* TiNbRu$_4$Al$_2$ (R$\bar{3}$m), neutral antisite Ti on the Nb sublattice ($\mathrm{Ti_{Nb}}$), calculated in a cell of 32 atoms: GGA-PBEsol (remark: doubtful) density of electronic states g(E) within roughly 0.4 eV on either side of the Fermi level 0.539 states/eV per atom
* TaNbCN (P3m1), Zr-on-Nb substitution ($\mathrm{Zr_{Nb}}$), 25% Zr doping: LAK density of electronic states g(E) within roughly 0.4 eV on either side of the Fermi level 0.386 states/eV per atom